First-principles data

Nb₄SiC₂S in P6̄m2 by r²SCAN => Nb–C nearest-neighbor distance 2.21 Å, Nb–S nearest-neighbor distance 2.60 Å, Nb–Si nearest-neighbor distance 2.65 Å